rev-vdW-DF2//r2SCAN+rVV10 predicts that the reaction Ru(tmm)(CO)3 → Ru(tmm)(CO)2* + CO* (Ru(tmm)(CO)3 = tricarbonyl(trimethylenemethane)ruthenium) at a full inhibitor layer of pyridine (bound by pyridine → pyridine*; 2.5 per nm²) on bare Ru(0001) (1.57 nm² cell) (remark: not checked against measurements; the inhibitors move aside, over an unknown barrier; the top may be a constrained point on the way into the layer) has an apparent barrier (transition state vs. separated reactants) of 0.96 eV and a shift of the transition-state energy by the inhibitor, inhibited less uninhibited surface, each at its best site of 4.30 eV.
r2SCAN+rVV10 gives a free-standing (111) slab of polar orthorhombic (Pca21) HfO$_{2}$ with 5 cation layers (c-axis polarization, NH-for-O substitution on both sides of the slab (4 per side, cell area 45 Å²)) (remark: not checked against measurements) a mean cation–O bond length for 3-coordinate O on the positively polarized surface of 2.12 angstrom, a mean Bader charge q$_{B}$ of μ_3-O at the surface on the positive side of the polarization of -1.34 e, a mean cation–O bond length for 4-coordinate O on the positively polarized surface of 2.17 angstrom and a mean Bader charge q$_{B}$ of μ_4-O at the surface on the positive side of the polarization of -1.34 e.
r2SCAN with HSE06 band edges predicts that the Cu interstitial ($\mathrm{Cu_{i}}$) in bixbyite indium oxide [#206] (dopant-favourable growth limit, μ_Cu − μ_Cu(elemental) = 0 eV) (remark: a lower state may be missing; an unsure finite-size correction; not checked against measurements) has a formation energy at the VBM for charge state +3 of -1.89 eV.
PBEsol on r2SCAN geometries predicts that an added Al atom in a-Ta$_{3}$N$_{5}$ (charge state +3, averaged over cells) (remark: not checked against measurements; a learned potential made the glass; a lower path may be missing) has a barrier to diffuse 10 Å from its lowest-energy site of 2.85 eV.
rev-vdW-DF2 predicts that an ordered monolayer of the alcohol C8H18O (R-OH → RO* + ½ H2, R = octyl) on bare Co(0001) (4.76 molecules per nm², 1 per cell) (remark: not checked against measurements; uncertain by about 0.2 μB) has a spin moment change Δm$_{s}$ of the FM slab on coating of 0.0 μB per molecule.
r2SCAN+rVV10 gives the reaction C2H4(g) → C2H4* (addition to dangling bonds; one C atom bonds to each site) at neighbouring atoms of two dimers in one row (bare Ge and bare Ge) on bare silicon (001) wafer surface, 2×1 reconstructed (2.36 nm² surface cell) a ΔZPE‡ (transition state minus adsorbed state) of -0.02 eV, a zero-point vibrational energy (ZPVE) correction to the TS energy, relative to the separated reactants of 0.05 eV and a zero-point energy correction to the adsorption energy before reaction of 0.07 eV.
harmonic transition-state theory on r2SCAN+rVV10//rev-vdW-DF2 predicts that the reaction Cu(hfac)(vtms)* + O* → Cu(CF3C(O)CC(CF3)O)(vtms)* + OH* on Cu(111) (hfac: hexafluoroacetylacetonate, vtms: vinyltrimethylsilane, SiC5H12) (remark: the same calculation in rev-vdW-DF2 missed its lab check on barriers) has a 200 °C forward rate constant per site at unit coverages, log10(k/s⁻¹) of 0.1, a 300 °C forward rate constant per site at unit coverages, log10(k/s⁻¹) of 2.3, a 400 °C forward rate constant per site at unit coverages, log10(k/s⁻¹) of 3.8 and a common logarithm of the rate constant of the back reaction in s⁻¹ per site, at 300 °C and unit coverages of -0.8.
harmonic transition-state theory on RPBE//rev-vdW-DF2 predicts that the reaction Si(CH3)2(N(C(CH3)(NCH3))(CH3))* → Si(CH3)(N(C(CH3)(NCH3))(CH3))* + CH3* on Ni(111) has a 200 °C forward rate constant, log10(k/s⁻¹) of 3.3, a 300 °C forward rate constant, log10(k/s⁻¹) of 5.0, a 400 °C forward rate constant, log10(k/s⁻¹) of 6.1 and a common logarithm of the rate constant of the back reaction in s⁻¹ per site, at 300 °C and unit coverages of 4.9.
DFT-HSE06 gives H_i near the amorphous SiO$_{2}$/amorphous InGaZnO$_{4}$ interface, model 2 (distance to interface 1 = 5.0 Å, in a-InGaZnO$_{4}$, CN(O) = 1 at q = +1, CN(In) = 2 at q = -1) (remark: one site in one model) a net spin polarization N↑ − N↓ in charge state -1 of 0.00 μ_B, a shortest interatomic distance from the H atom to a bonded neighbour, In, charge state -1 of 1.897 angstrom and an intrinsic atomic orbital charge, H atom, q = -1 of -0.19 e.
CCSD(T)//ωB97X-D3(BJ) gives the gas-phase dissociative electron attachment e⁻ + ZrEtCl2 → ZrCl2 + C2H5⁻ (remark: not checked against measurements) a thermochemical threshold at 0 K of 3.26 eV.
r2SCAN with HSE06 band edges gives Br on O's site in alpha-quartz SiO2 [P3221] (remark: a charge may not be stable; this method missed its lab check on levels) an E$_{ZPL}$ (hole capture, initial charge 0) of 5.41 eV, a Franck–Condon shift for hole capture at charge 0 of 2.88 eV, a mean energy of the phonons coupled to hole capture by a centre of charge 0 of 54 meV, a S (Huang–Rhys, lower bound) for h⁺ capture at q = 0 of 53.5, a classical activation energy for non-radiative capture of a hole by the defect with charge 0 of 0.56 eV and a PL FWHM (300 K, hole capture, initial charge 0) of 1.05 eV.
DFT-HSE06 predicts that substitutional W on an Ga site with added F near the amorphous Al$_{2}$O$_{3}$/amorphous InGaZnO$_{4}$ interface (0.5 Å deep in a-InGaZnO$_{4}$, measured from interface 1) (remark: one site in one model; includes a wider rearrangement of the stack; not checked against measurements) has an energy released on binding a free F atom, with the defect in charge state +2 both before and after of 5.08 eV, an energy gain on capture of a free F atom (positive if bound), Fermi level at the a-InGaZnO$_{4}$ valence band maximum of 1.36 eV, a F binding energy with E$_{F}$ at midgap of a-InGaZnO$_{4}$ (free-atom reference, positive = bound) of 2.67 eV and a binding energy E$_{b}$ referenced to an isolated F atom, positive for a bound state, for the Fermi level at the conduction band minimum of amorphous InGaZnO$_{4}$ of 3.98 eV.
TASK gives oxygen vacancy (V_O) close to the interface between amorphous HfO$_{2}$ and amorphous InGaZn$_{4}$O$_{7}$ (3-coordinated site (all Hf) in amorphous HfO$_{2}$, 5.4 Å away from interface 1) (remark: one site in one model; one charge is only metastable; the defect moves or rebonds away from this site; not converged with the cell's size; a lower structure may be missing; the same calculation in HSE06 missed its lab check) a (+2/+1) charge transition level above the VBM of amorphous InGaZn$_{4}$O$_{7}$ of 5.01 eV and a (+2/0) charge transition level above the VBM of amorphous InGaZn$_{4}$O$_{7}$ of 4.02 eV.
ωB97M(2)//PBE0-D3(BJ) gives the gas-phase reaction Al(CH3CH(CH2)CH3)2(dmap) → Al(dmap) + CH3CH(CH3)CH2CH2CH(CH3)CH3 (dmap: 1-dimethylamino-2-propoxide) (remark: not checked against measurements) a reaction enthalpy Δ$_{r}$H at T = 298 K of 138.7 kJ mol⁻¹.
DFT (LDA) predicts that polar orthorhombic (Pca21) ZrO2 with Pb on 3.12% of the cation sites and compensating vacancies on 1.56% of the O sites (stress-free, one quasi-random Zr31PbO63 cell) has a direction-averaged clamped-strain static permittivity of 25.1, a long-axis (a) static dielectric constant, strain-clamped of 21.9, a clamped static relative permittivity along b of 26.5 and an ε$_{33}$^S (static, polar axis c) of 27.0.
r2SCAN-D4//ωB97X-D3(BJ) predicts that gaseous Ta(OEt)2 (name: diethoxotantalum) (remark: a ground state's spin is unsure) has a ΔE$_{elec}$ (quartet − doublet) of 0.06 eV.
DFT-r2SCAN gives a Ga atom (bonded to 4 O; 3.40 Å from the defect) at an O vacancy (charge +2; the missing O was bonded to 1 In and 3 Zn; nearest metals In at 2.1 Å, Zn at 2.3 Å, Zn at 2.5 Å, Zn at 2.8 Å and Ga at 3.4 Å) in amorphous In-Ga-Zn oxide (In:Ga:Zn = 1:1:2) (remark: such values missed their lab check; a learned potential made the glass) a ⁷¹Ga NMR quadrupolar coupling parameter C_Q of -9.4 MHz and an EFG asymmetry parameter η of 0.54.
DFT-HSE06 gives a pair made of a substitutional In impurity and interstitial Si ($\mathrm{In_{Si}}$–$\mathrm{Si_{i}}$) in diamond cubic silicon [#227] (lowest-energy configuration for each charge state) a change in defect formation energy at -1.5% volumetric strain under hydrostatic deformation, charge state 0 of 185 meV, a change in defect formation energy at +1.5% volumetric strain under hydrostatic deformation, charge state 0 of -184 meV and a change in defect formation energy at -1% strain under uniaxial stress along [110] for charge state 0, most favorable orientation of 32 meV.
optB88-vdW//rev-vdW-DF2 gives MoF$_{6}$* → MoF$_{5}$* + F* on Si-terminated tetragonal MoSi$_{2}$(112) with 16.9 preadsorbed Si atoms/nm² (surface cell area 1.24 nm²) (remark: the same calculation in rev-vdW-DF2 missed its lab check on clean surfaces' barriers; the layer has a lower arrangement that the search missed; the surface itself rearranges; counts from the reactant's rearranged layer; only an estimate, as no saddle converged; the clean surface's value is doubtful; further bonds break past the saddle) a ΔE$_{a}$,app (covered − clean), with gas-phase reference states of -0.10 eV.
r2SCAN-D4//PBE0-D3(BJ) predicts that the gas-phase reaction SiCl3(NiPr2) → SiCl3(NHiPr) + propene (remark: not checked against measurements) has a reaction enthalpy ΔH$_{r}$ at T = 298 K of 57.1 kJ mol⁻¹.
DFT-r2SCAN gives a freestanding (110) thin film (t = 1.74 nm) of silver (Ag) [#225] (12-layer slab) a g(E$_{F}$), electronic density of states per atom at the Fermi level of 0.288 states/(eV atom).
r2SCAN + transition-state theory with a kT/h prefactor gives oxygen vacancy (V_O) close to the interface between amorphous Al$_{2}$O$_{3}$ and amorphous In$_{3}$GaZn$_{2}$O$_{8}$ (1.3 Å into the amorphous Al2O3 from interface 1, total charge +1, reaction: H in the O vacancy → the vacancy + H on a nearby anion) (remark: one path at one site in one model; an end point may not be fully relaxed; not checked against measurements) a common logarithm of the zero-point-corrected back-reaction rate in s⁻¹ at 125 °C of 1.1 and a common logarithm of the zero-point-corrected back-reaction rate in s⁻¹ at 400 °C of 6.2.
DFT-r2SCAN predicts that an O vacancy in a stack of amorphous HfO$_{2}$ sandwiched between Ti$_{3}$AlC(001) electrodes (1.8 Å from the outermost atomic plane of the electrode at interface 1, coordinated by 1 Al and 2 Hf, 7.2×10¹³ cm⁻²) (remark: one site in one model; the oxide holds a little charge at the Fermi level; only its sign was checked against measurements) has an electron barrier shift (positive for an increase in effective work function) of -0.01 eV.
rev-vdW-DF2 predicts that SiH$_{4}$(a) + Br(a) → SiH$_{3}$(a) + HBr(a) on tetragonal WSi$_{2}$(112) (Si-terminated) (remark: this method missed its lab check) has an activation energy relative to the separately adsorbed reactants of 1.33 eV.